DFT results

OFR2 run on Sc2GeTe (space group P3m1) finished: formation energy per atom = -1.01 eV per atom